Computed values

## pristine Mo(110), band of the W-F stretch of F bonded to W (one mode per cell) at the reacting site before the step WF5* → WF4* + F* (earlier: WF6 dissociates at its bond to F), A_cell = 1.1 nm²
rev-vdW-DF2 results
remark: not checked against measurements
infrared intensity (per cell, field normal to the surface): 110 km/mol

## otherwise H-covered Si(110), band of the bend of SiH bonded to three Si (4 modes per cell) beside the reacting site before the step SiH2Cl2(g) → SiHCl2* + H* (at two bonded surface atoms (bare Si and bare Si)), 1.3 nm² cell
rev-vdW-DF2 results
remark: not checked against measurements
infrared intensity (per cell, field normal to the surface): 2.5 km/mol

## amorphous SiO2 with 4.1 OH per nm², band of the rock of CH3 bonded to C (mixed with the rock of CH3 bonded to N; the lower in wavenumber of 2 such; one mode per cell) at the reacting site after the step O-H* + (O)2Hf(NEtMe)2* → (O)3Hf(NEtMe)* + HNEtMe (earlier: Hf(NEtMe)4 binds at O-H and loses NEtMe as HNEtMe, then the grafted group loses NEtMe as HNEtMe to another O-H), 1.5 nm² cell
r2SCAN+rVV10 results
remark: not checked against measurements; one small patch, and a learned potential made the glass; the product may have lower forms
infrared intensity (per cell, field normal to the surface): 0.9 km/mol

## β-Si₃N₄(0001) with 6.0 NH₂/nm² and 6.0 NH/nm², band of the C-C stretch of CH2 bonded to two C (mixed with the bend of CH bonded to two C and Ru; C-C stretch of CH bonded to two C and Ru; one mode per cell) at the reacting site after the step Ru(chd)(CO)3 → Ru(chd)(CO)2* + CO (chd = 1,3-cyclohexadiene), A_cell = 1.5 nm²
PBEsol results
remark: not checked against measurements; the product may have lower forms
infrared intensity (per cell, field normal to the surface): 0.1 km/mol

## bare Ru(0001), band of the antisymmetric C-H stretch of CH3 bonded to Ru and Si (2 modes per cell) at the reacting site before the step Cl* + SiMe3* → SiMe3Cl (earlier: SiMe3Cl dissociates at its bond to Cl), 1.0 nm² cell
r2SCAN+rVV10 results
remark: not checked against measurements
infrared intensity (per cell, field normal to the surface): 0.2 km/mol

## amorphous InGaZnO₄ surface with 6.9 OH groups per nm², band of the O-H stretch of OH bonded to Ga and In (one mode per cell) at the reacting site before the step O-H* + Si(OEt)4 → O-Si(OEt)3* + EtOH, A_cell = 1.2 nm²
PBEsol results
remark: not checked against measurements; one small patch, and a learned potential made the glass
infrared intensity (per cell, field normal to the surface): 12 km/mol

## pristine Co(0001), band of the Co-O stretch of O bonded to three Co and Mo (mixed with the Mo-O stretch of O bonded to three Co and Mo; one mode per cell) at the reacting site after the step MoOCl4 → MoOCl3* + Cl*, A_cell = 0.8 nm²
PBEsol results
remark: not checked against measurements; the product may have lower forms
infrared intensity (per cell, field normal to the surface): 0.9 km/mol

## hydroxylated α-Al₂O₃(0001) with a bridging OH density of 15.3 nm⁻², band of the bend of OH bonded to two Al and Ti (mixed with the bend of OH bonded to two Al; the 4th highest in wavenumber of 4 such; one mode per cell) at the reacting site after the step O-SiMe3* + TiCl4 → O-TiCl3* + SiMe3Cl (earlier: SiMe3(NMe2) binds at O-H and loses NMe2 as HNMe2), A_cell = 1.4 nm²
PBEsol results
remark: not checked against measurements; the product may have lower forms; rough, from few k-points
infrared intensity (per cell, summed over both in-plane directions): 400 km/mol

## Si0.5Ge0.5(100)-(2×1), with one H on each dimer atom, band of the Si-H stretch of SiH bonded to two Ge and Si (one mode per cell) at the reacting site before the step Si-H* + MoO2Cl2 → Si-MoO2Cl* + HCl, 1.2 nm² cell
r2SCAN+rVV10 results
remark: not checked against measurements; one random arrangement of the alloy
infrared intensity (per cell, field normal to the surface): 19 km/mol

## pristine Ir(111), band of the antisymmetric C-H stretch of CH3 bonded to N (the highest in wavenumber of 3 such; 2 modes per cell) at the reacting site after the step Ti(NMe2)4 → Ti(NMe2)3* + NMe2*, A_cell = 1.0 nm²
PBEsol results
remark: not checked against measurements; the product may have lower forms
infrared intensity (per cell, field normal to the surface): 0.4 km/mol

## pristine Rh(111), band of the C-O stretch of CO bonded to three Rh (one mode per cell) at the reacting site after the step CoCp(CO)2 → Co(C5H5)(CO)* + CO*, A_cell = 1.0 nm²
rev-vdW-DF2 results
remark: not checked against measurements; the product may have lower forms
infrared intensity (per cell, field normal to the surface): 51 km/mol